First-principles data

Within HSE06-D3(BJ)//r²SCAN+rVV10, AlN(0001), with three F for every four top Al atoms (1.33 nm² cell) (remark: one edge is a state of the slab's back; the polar slab has an unscreened field) is found to have an E_VBM − E_vac of the slab of -9.32 eV and a CBM of the slab vs. vacuum of -5.23 eV. Within r²SCAN+rVV10, the etch step (*O)(*Si)(*SiCl)SiCl + HCl(g) → (*O)(*SiCl)SiCl2 + *SiH (HCl breaking the Si-Si back bond; O inserted in one of its back bonds) on Si(100)-(2×1):Cl with one Cl per dimer atom (1.18 nm² cell) (remark: its k-points omit Γ, so the gap may be too wide) is found to have a HOMO level of the slab before the etch step (E_vac = 0) of -6.27 eV and a position of the slab's lowest empty level prior to reaction, with the vacuum level set to zero of -4.56 eV. Within r²SCAN+rVV10, the etch step (*O)SiF3 + H2S(g) → *OH + SiF3(SH)(g) (H2S breaking the last Si-O back bond; once the site has reacted with 2 HF) on noncrystalline SiO2 surface with 4.1 OH per 100 Å² (at the Si that starts bonded to F at 1.56, F at 1.57, F at 1.57 and O at 1.60 Å, whose 1.60 Å bond breaks, 1.45 nm² cell) (remark: one patch of a glass that a learned potential made; one site of one small amorphous model; the surface is metastable, as it has a lower form) is found to have a HOMO level of the slab before the etch step (E_vac = 0) of -8.19 eV, a position of the slab's lowest empty level prior to reaction, with the vacuum level set to zero of -1.76 eV, a position of the slab's highest occupied electronic level after the step and loss of any gaseous product (vacuum level set to zero) of -8.16 eV and a vacuum-aligned lowest unoccupied level of the product slab, free of gaseous products of -1.77 eV. The etch step (*Ge)SiH3 → *GeH + SiH2(g) (SiH2 leaving; once the site has reacted with 2 H2) on Si0.5Ge0.5(100)(2×1) with two H per dimer (one on each atom) (at the Si that starts bonded to H at 1.48, H at 1.48, H at 1.49 and Ge at 2.39 Å, whose 1.48 Å bond breaks, whose 2.39 Å bond breaks, 1.22 nm² cell) was studied in r²SCAN+rVV10 (remark: its k-points omit Γ, so the gap may be too wide; one random arrangement of the alloy), where its HOMO level of the slab before the etch step (E_vac = 0) equals -5.10 eV and its position of the slab's lowest empty level prior to reaction, with the vacuum level set to zero equals -3.33 eV. the clean NiO(100) surface (1.38 nm² cell) was studied in HSE06//r²SCAN+rVV10, where its E_VBM − E_vac of the slab equals -5.60 eV and its CBM of the slab vs. vacuum equals -2.01 eV. the clean MgO(100) surface (1.41 nm² cell) was studied in r²SCAN+rVV10, where its E_VBM − E_vac of the slab equals -5.45 eV and its CBM of the slab vs. vacuum equals -1.36 eV. An inhibitor layer of benzoic acid (bound by PhCOOH + OH* → C7H5O2* + H2O) on amorphous Al2O3 with 7.2 OH per nm² (1.11 nm² cell, 0.9 molecules per nm²) was studied in r²SCAN+rVV10 (remark: one patch of a glass that a learned potential made; the slab has a lower form), where its highest occupied state of the slab referenced to the vacuum level equals -6.02 eV and its LUMO energy of the slab relative to the vacuum level equals -1.95 eV. initially bare diamond(100), with symmetric dimers (2×1), after adsorbing 2.0 H per nm² (1.01 nm² cell) was studied in HSE06//r²SCAN+rVV10 (remark: r2SCAN+rVV10 missed its lab check on level shifts; r2SCAN+rVV10's magnetism here may be an artefact), where its E_VBM − E_vac of the slab equals -6.03 eV and its CBM of the slab vs. vacuum equals -3.49 eV. Within r²SCAN+rVV10, the etch step (*Ge)(*GeH)2GeH + NH3(g) → (*Ge)(*GeH)GeH(NH2) + *GeH2 (NH3 breaking the Ge-Ge chain bond) on (110) surface of germanium with every outermost atom terminated by a single hydrogen atom (1.36 nm² cell) (remark: its k-points omit Γ, so the gap may be too wide) is found to have a HOMO level of the slab before the etch step (E_vac = 0) of -4.97 eV and a position of the slab's lowest empty level prior to reaction, with the vacuum level set to zero of -2.84 eV. a single layer of MoS2 in which 5.7 sulfur atoms per nm² have each been exchanged for 2 O (1.40 nm² cell) was studied in HSE06//r²SCAN+rVV10 (remark: a rebuilt layer, which a real surface needn't reach), where its E_VBM − E_vac of the slab equals -7.61 eV and its CBM of the slab vs. vacuum equals -6.44 eV. anatase TiO2 (001), hydroxylated with 4.7 terminal OH per nm², at a HCl coverage of 3.1 per nm² (1.28 nm² cell) was studied in HSE06//r²SCAN+rVV10, where its E_VBM − E_vac of the slab equals -8.24 eV and its CBM of the slab vs. vacuum equals -4.93 eV. Within r²SCAN+rVV10, the etch step (*N)SiF3 + HF(g) + NH3(g) → *NH + NH3(g) + SiF4(g) (HF breaking the last Si-N back bond, with NH3 as the proton's relay; once the site has reacted with 2 HF; the site also has a dative bond to *NH2) on a-Si3N4 (NH2 areal density = 4.3 nm⁻², NH areal density = 4.3 nm⁻²) (at the Si that starts bonded to F at 1.61, F at 1.61, F at 1.63, N at 1.73 and N at 2.15 Å, whose 1.73 Å bond breaks, 1.16 nm² cell) (remark: its edge-sharing tetrahedra may be unusually reactive; one patch of a glass that a learned potential made; one site of one small amorphous model; the surface is metastable, as it has a lower form) is found to have a position of the slab's highest occupied electronic level after the step and loss of any gaseous product (vacuum level set to zero) of -4.83 eV, a vacuum-aligned lowest unoccupied level of the product slab, free of gaseous products of -0.82 eV and a Δμ_⊥ per cell (outward positive, post-step minus pre-step surface, any gas product gone) of 0.05 e Å. Within r²SCAN+rVV10, an inhibitor layer of hexanethiol (bound by HexSH + OH* → C6H13S* + H2O) on non-crystalline HfO2 with 6.7 surface OH groups per square nanometer (1.19 nm² cell, 0.8 molecules per nm²) (remark: one patch of a glass that a learned potential made) is found to have a highest occupied state of the slab referenced to the vacuum level of -5.82 eV and a LUMO energy of the slab relative to the vacuum level of -1.49 eV. The reaction AsH2C(CH3)3(g) → AsHC(CH3)3* + H* (dissociative adsorption; AsHC(CH3)3 goes to the In atom and H to the P atom) at two bonded surface atoms (bare In and bare P) on clean InP(110) (1.47 nm² cell) was studied in r²SCAN+rVV10 (remark: its k-points omit Γ, so the gap may be too wide), where its E_HOMO (slab, vs. vacuum, before reaction) equals -5.61 eV and its slab ε_LUMO referenced to the vacuum level (before reaction) equals -3.66 eV. the HfF4(100) facet (1.52 nm² cell) was studied in HSE06-D3(BJ)//r²SCAN+rVV10, where its E_VBM − E_vac of the slab equals -11.99 eV and its CBM of the slab vs. vacuum equals -4.38 eV. Within r²SCAN+rVV10, the etch step CF3I(g) → CF3 (on 1 O) + I (on 2 Zn) (CF3I breaking its C-I bond) on bare amorphous InGaZnO4 (1.16 nm² cell) (remark: one patch of a glass that a learned potential made) is found to have a HOMO level of the slab before the etch step (E_vac = 0) of -7.24 eV, a position of the slab's lowest empty level prior to reaction, with the vacuum level set to zero of -5.32 eV and a change Δp in the outward component of the cell's electric dipole moment from the starting surface to the activated complex of 0.49 e Å. Within r²SCAN+rVV10, the etch step *NH + HBr(g) → Br (on 1 Ga) + *NH-H (HBr splitting its H-Br bond; once the site has reacted with 1 HBr) on pristine GaN(10-10) (0.99 nm² cell) is found to have a HOMO level of the slab before the etch step (E_vac = 0) of -6.33 eV, a position of the slab's lowest empty level prior to reaction, with the vacuum level set to zero of -4.34 eV and a change Δp in the outward component of the cell's electric dipole moment from the starting surface to the activated complex of 0.08 e Å. The etch step *SnF + HF(g) → *SnF-F + H (on 1 O) (HF splitting its H-F bond) on fluorinated rutile SnO2(110), with 4.7 terminal F and 4.7 bridging F per nm² (1.29 nm² cell) was studied in r²SCAN+rVV10 (remark: sensitive to the slab's thickness), where its HOMO level of the slab before the etch step (E_vac = 0) equals -9.97 eV, its position of the slab's lowest empty level prior to reaction, with the vacuum level set to zero equals -7.81 eV and its change Δp in the outward component of the cell's electric dipole moment from the starting surface to the activated complex equals 0.19 e Å. A neutral N atom on Si's site in H-covered Si(001)-2×1 (2.36 nm² cell) was studied in r²SCAN+rVV10 (remark: includes a rearrangement of the surface; its k-points omit Γ, so the gap may be too wide), where its highest occupied level of the slab (with N in the fourth atomic layer (under a dimer row), relative to vacuum) equals -4.84 eV, its lowest unoccupied level of the slab (with N in the fourth atomic layer (under a dimer row), relative to vacuum) equals -3.90 eV, its highest occupied level of the slab (with N in the sixth atomic layer, relative to vacuum) equals -4.84 eV and its lowest unoccupied level of the slab (with N in the sixth atomic layer, relative to vacuum) equals -3.97 eV. The etch step (*NH)2(*O)Si(OH) + HF(g) + H2O(g) → (*NH)(*O)SiF(OH) + *NH2 + H2O(g) (HF breaking the Si-N back bond, with H2O as the proton's relay) on amorphous Si2N2O with NH2, OH and NH surface densities of 1.7, 3.4 and 3.4 nm⁻², respectively (at the Si that starts bonded to O at 1.62, O at 1.66, N at 1.70 and N at 1.73 Å, whose 1.73 Å bond breaks, 1.18 nm² cell) was studied in r²SCAN+rVV10 (remark: one patch of a glass that a learned potential made; one site of one small amorphous model; the surface is metastable, as it has a lower form), where its HOMO level of the slab before the etch step (E_vac = 0) equals -5.58 eV and its position of the slab's lowest empty level prior to reaction, with the vacuum level set to zero equals -1.15 eV.